formula & case & method & remark & result \\
\hline
low-density amorphous InGaZnO4 (5.24 g/cm³) & Zn atom (bonded to 3 O; to 4 O without the defect; 2.12 Å from the defect) at an O vacancy (charge 0; the missing O was bonded to 1 In and 2 Zn; nearest metals Zn at 1.6 Å, In at 1.8 Å, Zn at 2.1 Å, Zn at 3.8 Å and In at 4.0 Å) & LAK on r²SCAN geometries & such values missed their lab check; a learned potential made the glass & C_Q(⁶⁷Zn) 34.2 MHz \\
Si(100)-(2×1), with one F on each dimer atom & C atom (in C2H6In; bonded to 3 H and In; one of 2 alike) of reacted InMe3 (split into C2H6FIn (with F from the slab, with no bond to the surface) and CH3 (on Si)), coverage 0.85 per nm² & r²SCAN+rVV10 & other products may be lower & d(C–H) 1.09 Å; d(C–In) 2.12 Å; height along the surface normal, measured from the adsorbate-free slab's topmost heavy atom 1.3 Å \\
pristine Ru(0001) & C atom (in C2H6In; bonded to 3 H and In; one of 2 alike) of the adsorbed product of the step InMe3 → InMe2* + Me*, areal coverage of 0.99 per square nanometer & PBEsol ΔSCF on r²SCAN+rVV10 geometries & not checked against measurements; the product may have lower forms & shift in carbon 1s binding energy from that of carbon bonded to 3 H and In in trimethylindium vapour, on adding the work function of the surface without the adsorbate -1.39 eV \\
amorphous SiO2 surface with an OH density of 4.1 nm⁻² & reaction O-H* + HfCl4 → O-HfCl3* + HCl at a full inhibitor layer of benzotriazole (bound by benzotriazole + OH* → C6H4N3* + H2O; 2.1 per nm²), surface cell area 1.45 nm², p = 10 Pa & transition-state theory on rev-vdW-DF2//r²SCAN+rVV10 & not checked against measurements; one patch of a glass that a learned potential made; the slab has a lower form; with estimated vibrations & Arrhenius activation energy for reaction from the adsorbed state (250 °C) 0.80 eV; log10[k(250 °C)/s⁻¹] for the adsorbed precursor state reacting 5.4; base-10 logarithm of the reactive sticking coefficient, 250 °C -3.3 \\
baddeleyite-type hafnia & defect pair of interstitial fluorine and silicon incorporated on the hafnium sublattice, charge -1, C1 symmetry, local vibrational mode: the highest of 4, shared by the defect's Si and F & r²SCAN & its lab check passed, but had no case like this & harmonic wavenumber 1083 cm-1; harmonic wavenumber for ²⁸Si → ³⁰Si isotopic substitution at the Si atom of the defect 1066 cm-1; harmonic wavenumber after ¹⁶O → ¹⁸O isotopic substitution of one oxygen atom 1.60 Å from the defect's silicon 1077 cm-1 \\
bare Mo(110) surface & imidazole adsorbed, surface cell area 1.12 nm², p = 10 Pa & transition-state theory on rev-vdW-DF2//r²SCAN+rVV10 & this method missed its lab check on desorption & log₁₀ of the equilibrium fractional surface coverage of the undissociated molecule at 250 °C, reactions excluded 0.0 \\